Simulation summary

According to r2SCAN+rVV10, perovskite-structured CaTiO3 ((001) film at +3% biaxial strain, space group Pmn21) (remark: not checked against measurements) has a CN_eff(Ti) of 5.3, a Δr_max(Ti) from the ideal site of 0.18 Å and a Δr_max(O) from the ideal site of 0.45 Å.
According to r2SCAN, a Ga atom (neighbours O at 1.81, 1.86 and 1.87 Å; H at 1.69 Å; nearest metal Ga at 2.84 Å; 1.69 Å from the defect) at an O vacancy holding one H (charge 0; as H on metal; the missing O was bonded to 2 Ga and 1 Zn; nearest metals Ga at 1.7 Å, Ga at 1.8 Å, Zn at 2.0 Å, Ga at 3.5 Å and Zn at 3.6 Å) in a-In–Ga–Zn–O with cation ratio In:Ga:Zn = 1:3:2 (remark: a learned potential made the glass; this form is never the stable one in HSE06) has a s-like net spin within the atom's PAW radius of -0.005 electrons, a p-projected spin density integrated over the atomic PAW sphere of 0.005 electrons and an on-site d spin population (PAW sphere) of 0.017 electrons.
At the RPBE//rev-vdW-DF2 level, the reaction Si3H8* + Cl* → SiH3SiH2SiH2* + HCl* on Ni/Si-terminated NiSi(111) (remark: not checked against measurements) shows a surface reaction energy ΔE, each adsorbate in its own cell of 0.69 eV.
According to HSE06 on r2SCAN+rVV10 geometries, the (21-30)-oriented 180° domain wall in MgTe with the wurtzite structure (IDB* inversion domain boundary, kinks every 2½ unit cells, wall step by motion of these kinks, biaxial strain of -3% normal to the c axis) (remark: not checked against measurements; small changes of the gap are unreliable) has a theoretical Eg (of a single domain, on the supercell's k-mesh) of 3.3 eV, a theoretical Eg (with the walls, on the supercell's k-mesh) of 3.3 eV, a VBM shift relative to a single domain of 0.00 eV and a ΔEc relative to a single domain of 0.04 eV.
At the r2SCAN+rVV10 level, a free-standing α-Al2O3(0001) slab (corundum, R-3c) with 8 cation layers (top and bottom surfaces each with 1 NH3 added per 20 Å², Miller indices of the 4.8 × 4.8 × 13.0 Å cell) (remark: not checked against measurements) shows a deviation of the cation interplanar spacing d_1,2 from its bulk value (planes indexed from the surface, averaged over the two film surfaces) of -16.1 %, a deviation of the cation interplanar spacing d_2,3 from its bulk value (planes indexed from the surface, averaged over the two film surfaces) of 3.3 %, a deviation of the cation interplanar spacing d_3,4 from its bulk value (planes indexed from the surface, averaged over the two film surfaces) of 0.2 % and a deviation of the cation interplanar spacing d_4,5 from its bulk value (planes indexed from the surface, averaged over the two film surfaces) of -0.3 %.
According to LAK on r2SCAN geometries, an O atom (bonded to 2 In and 1 Zn; to 2 In and 2 Zn without the defect; 1.79 Å from the defect) at an O vacancy (charge 0; the missing O was bonded to 3 In and 1 Ga; nearest metals In at 1.9 Å, In at 2.0 Å, In at 2.5 Å, Ga at 2.5 Å and Ga at 2.9 Å) in amorphous InGaZnO4 (remark: such values missed their lab check; a learned potential made the glass) has a NQCC C_Q for ¹⁷O of 3.84 MHz.
At the r2SCAN ΔSCF on r2SCAN+rVV10 geometries level, bare tetragonal SrTiO3(001), TiO2-ended (remark: its lab check passed, but had no case like this; the real surface's full reconstruction is left out) shows a BE(O 1s) relative to E_vac for interior atoms ~4 Å beneath the surface (single-line experimental calibration) of 534.15 eV.
At the RPBE//rev-vdW-DF2 level, *Ta(C2H4)Cl4 → *TaCl4 + *C2H4 on the Al-terminated (110) facet of Al3Ta (remark: this method puts whole depositions too far uphill; the program warned about an electronic state) shows a surface reaction energy ΔE, each adsorbate in its own cell of -0.56 eV.
At the LC-ωPBE-D3(BJ)/SMD//B3LYP-D4 level, the aqueous cleavage of the Ge-H bond of GeH(GeH3)(OH)-H (a cluster model of germanium) by F⁻ (3 further explicit waters, etchant at 1 mol/L, associative path) (remark: this method missed its lab check; no saddle was found, so a constrained structure stands in for it) shows a ΔG of TS2 vs. separated reactants (Ge–H cleavage, 25 °C) of 156.3 kJ mol⁻¹.
According to transition-state theory on rev-vdW-DF2//r2SCAN+rVV10, tetrakis(dimethylamido)hafnium adsorbed on a full inhibitor layer of aniline (bound by aniline → C6H6N* + ½ H2; 2.0 per nm²), less one molecule per cell, on bare tungsten(110) (supercell area of 1.48 nm²) (remark: not checked against measurements; with estimated vibrations) has an Arrhenius parameter Ea of molecular desorption at 250 °C of 2.11 eV, a log10(k_des/s⁻¹) for molecular desorption at 150 °C of -1.4, a log10(k_des/s⁻¹) for molecular desorption at 250 °C of 3.4 and a log10(k_des/s⁻¹) for molecular desorption at 350 °C of 6.6.
At the rev-vdW-DF2 level, the reaction Ru(EtCp)(dmpd)(g) + 4 H2(g) → Ru(s) + 7 C2H4(g) (dmpd: 2,4-dimethylpentadienyl) (remark: this method missed its lab check, putting depositions too far uphill) shows a reaction energy (electronic) of 2.35 eV, a ΔG at 200 °C with each gas at 1 bar of 0.28 eV, a ΔG at 300 °C with each gas at 1 bar of -0.22 eV and a ΔG at 400 °C with each gas at 1 bar of -0.69 eV.
At the LDA level, zinc blende GaN with Ca on 25% of the cation sites and Si on 25% of the cation sites (stress-free, one quasi-random Ga24Ca12Si12N48 cell) (remark: not checked against measurements) shows a ΔE vs. wurtzite (B4) of 74.5 meV per formula unit.
At the rev-vdW-DF2 level, the CH3N(C)CH2* fragmentation step giving CH3NC* + CH2* on an Cu(111) slab (remark: a stray imaginary mode, so a lower structure may lie near) shows a TS N···C distance (bond cleavage) of 2.05 Å, an abs(ν_imag) at the TS, rigid slab of 367 cm^-1, a q_ads(TS), net Bader charge of -0.68 e and a ZPE correction to the forward barrier of -0.15 eV.
At the LDA level, a parallel bilayer of MoS2 in AbA AbA stacking (at +2% biaxial strain, sites lettered from the bottom, anions in capitals) (remark: not checked against measurements) shows a ΔE relative to AbA BcB stacking of 76.45 meV per unit cell and a d_int (distance between the layers' facing atomic planes) of 3.649 Å.
At the r2SCAN-D4/SMD//B3LYP-D4 level, the aqueous cleavage of the Ta-O bond of TaO(OH)2-OTaO(OH)2 (a cluster model of Ta2O5) by HF (3 further explicit waters, etchant at 1 mol/L, a path on which the metal first binds the new group) (remark: this method missed its lab check; includes the metal's uptake of water; the metal may hold too few waters; forms with a further bridge, which can be much lower, were left out) shows a relative Gibbs energy of the pre-reactive complex (25 °C, separated reactants as zero) of -46.3 kJ mol⁻¹, a ΔG of TS1 for Ta-F bond formation at 25 °C with respect to the separate reactants of -27.4 kJ mol⁻¹, a Gibbs energy change at 25 °C from the separated reactants to the first intermediate (bond uncleaved, metal bearing a new group other than water) of -127.3 kJ mol⁻¹, a G_rel of the 2nd TS (2 H transfers, T = 25 °C, zero at isolated reactants) of -62.4 kJ mol⁻¹, a Gibbs energy of the 2nd intermediate with respect to the infinitely separated reactants at 25 °C (bond retained, new group other than water coordinated to the metal) of -98.7 kJ mol⁻¹ and a free energy at 25 °C of the third activated complex (cleavage of the Ta-O bond) with the separated reactants taken as zero of -35.0 kJ mol⁻¹.
At the LAK ΔSCF on r2SCAN geometries level, a metal with a share of the trapped electrons at interstitial H (charge -1; with two electrons trapped on metals) in a-In–Ga–Zn–O with cation ratio In:Ga:Zn = 2:1:2 (remark: not checked against measurements; a learned potential made the glass; most sites may ionize in a larger cell; some sites aren't minima in HSE06; most sites include a lasting rearrangement of the glass; most sites are probably less stable than at charge +1) shows a 1σ of the In 3d CLS (N = 19 sites with In as that atom) of 0.25 eV.
According to r2SCAN on r2SCAN+rVV10 geometries, the reaction Si-N + H2S → Si-SH + H-N of one molecule with one Si-N bond in hydrogenated amorphous silicon carbonitride (a-SiCN:H, 39 at.% H, Si36N22C28H54 cell) (for cleavage of one typical 1.81 Å bond between the Si under attack (bound to 1 H, 1 N, 2 C) and the departing N (bound to 3 Si, at 109° and 123° to that bond)) (remark: barely checked against measurements; the glass is a bond-switching model; probably about 0.2 eV too low, to judge by coupled cluster on molecules) has an activation energy Ea from the lowest-energy pre-reaction state at the bond of 1.19 eV.
At the rev-vdW-DF2//r2SCAN+rVV10 level, the etch reaction SnO2(s) + 4 Hacac(g) → Sn(acac)4(g) + 2 H2O(g) of solid SnO2 (P42/mnm) (remark: only r2SCAN+rVV10 has a lab check's verdict) shows a net reaction energy per atom removed of 1.19 eV.
According to rev-vdW-DF2, decomposition of surface-bound Mo(CO) to Mo* and CO* on Si-terminated tetragonal MoSi2 (112) (remark: this method puts whole depositions too far uphill) has a surface reaction energy ΔE, each adsorbate in its own cell of 1.21 eV.
At the B2GP-PLYP-D3(BJ)//ωB97X-D3(BJ) level, the gas-phase dissociative ionization e⁻ + FeF(CO)3 → Fe(CO)3⁺ + F + 2 e⁻ (remark: not checked against measurements; a ground state's spin is unsure; spin-contaminated) shows a reaction threshold energy from thermochemistry at 0 K of 11.21 eV.
According to ωB97M-V//ωB97X-D3(BJ), gaseous Mo(NCMe)⁻ (sextet, anion of: (acetonitrile)molybdenum) (remark: the quartet is spin-contaminated, so the true gap may differ much; a ground state's spin is unsure) has an electronic energy of the quartet relative to the sextet of -0.04 eV.
According to PBEsol on r2SCAN geometries, slip by 1/3[1-100] on (0001) in AlN (P63mc) (in the glide set, under 3% compressive strain along the plane's normal, counting the work against that constant stress) (remark: not checked against measurements) has an unstable stacking fault energy γ_usf with relaxation only normal to the slip plane of 2676 mJ/m² and a generalised stacking fault energy at complete slip, with relaxation restricted to the normal direction of 298 mJ/m².
At the RPBE on rescaled rev-vdW-DF2 geometries level, one Mg dopant at a first-layer Al lattice site of the Al(111) slab (remark: the same calculation in rev-vdW-DF2 missed its lab check on pure metals) shows an energy to replace one aluminum atom with magnesium using the elemental solids as reservoirs of -0.16 eV and an energy of segregation from the corresponding site 4.7 Å deep to this site (negative if favorable) of -0.29 eV.
At the ωB97X-D3(BJ) level, gaseous PCl⁺ (doublet, cation of: phosphorus monochloride) shows a zero point energy (ZPE) of 0.045 eV and a vibrational constant ωe of 723 cm^-1.
At the TASK on r2SCAN geometries level, InGaZnO4 (space group R3m) doped with 1.4×10²¹ cm⁻³ Al on 11.1% of the Zn sites (Ga and Zn on separate crystal planes, periodically arranged neutral dopants, cell fixed to the undoped r2SCAN one, spin-orbit interaction omitted) (remark: the same calculation in HSE06 missed its lab check) shows a theoretical electron-induced band gap change in the pristine host (jellium model, equal carrier density) of -0.034 eV, an absorption-edge upshift ΔE (undoped host + jellium, same electron concentration n) of 1.243 eV, an electron effective mass from the plasma frequency (undoped host in jellium, same n) of 0.473 mₑ and an unscreened ħω_p (undoped host, same electron count, jellium background) of 1.99 eV.
According to r2SCAN, an In atom (bonded to 6 O; 2.82 Å from the defect) at interstitial H (charge -1; as a hydroxyl; nearest metals Zn at 2.5 Å, Ga at 2.5 Å, In at 2.8 Å, Zn at 2.8 Å and In at 3.0 Å) in amorphous In-Ga-Zn oxide (In:Ga:Zn = 2:2:1) (remark: not checked against measurements; a learned potential made the glass; metals trap two of the electrons, and in HSE06 such forms are almost never as stable as charge +1; without the cell's charged background, about 0.2 eV higher per unit of positive charge; with the core hole its sign may differ) has an initial-state In 1s binding energy relative to the average for indium in the defect-free film of -0.09 eV and an initial-state ΔBE(In 1s) vs. the same atom without the defect of 0.10 eV.
At the r2SCAN+rVV10 level, the reaction Ru(tmm)(CO)2* + H2 → Ru(tmm)(CO)(H2)* + CO on amorphous Si3N4 with 4.3 NH2 and 4.3 NH per nm², carrying the product of Ru(tmm)(CO)3 → Ru(tmm)(CO)2* + CO (supercell area of 1.16 nm²) (remark: not checked against measurements; its edge-sharing tetrahedra may be unusually reactive; one patch of a glass that a learned potential made; the slab has a lower form) shows an adsorbed-product state energy with respect to the isolated reactants of 1.21 eV, a ΔE_rxn (separated reactants → separated products) of 1.41 eV and an energy required to desorb the gaseous product of 0.20 eV.
According to transition-state theory on r2SCAN+rVV10, the reaction MoCl5 → MoCl4* + Cl* at a full inhibitor layer of benzenethiol (bound by PhSH → C6H5* + S* + ½ H2; 2.0 per nm²) on bare molybdenum(110) (1.54 nm² supercell, gas pressure 10 Pa) (remark: not checked against measurements; an upper limit; the inhibitors move aside, over an unknown barrier; with estimated vibrations) has a log10 of the reaction probability at 400 °C of 0.0.
According to r2SCAN (VASP), Ga-site Sc at the (111) ISF in gallium(III) phosphide (F-43m, #216) (charge state 0) has a ΔV_rel at a site remote from the fault plane of 11.4 Å3.
According to one-shot HSE06 on r2SCAN+rVV10 orbitals and geometries, an unsupported 6-cation-layer slab model of the rutile (P42/mnm) GeO2 (110) surface (adsorbate-free) (remark: not checked against measurements) has a specific surface energy (mean of both faces) of 1.1 J m⁻² and an E − E_bulk(rutile, P42/mnm) of 196.7 meV per cation.
According to r2SCAN-D4//ωB97X-D3(BJ), the gas-phase ion-pair formation e⁻ + Mo(NtBu)(NH2)2 → Mo(NtBu)(NH2)⁺ + NH2⁻ + e⁻ (remark: not checked against measurements; a ground state's spin is unsure) has a reaction threshold energy from thermochemistry at 0 K of 9.15 eV.
At the HISS level, vacant O site near the boundary between non-crystalline HfO2 and non-crystalline In3GaZn2O8 (a-In3GaZn2O8 side, 4.0 Å from interface 1, local coordination 3 In + 1 Zn, Fermi level at the valence band maximum of a-In3GaZn2O8, O2 molecule reference) (remark: one site in one model; the defect moves or rebonds away from this site; a lower structure may be missing; not checked against measurements) shows an E^f (q = +2) of -3.07 eV.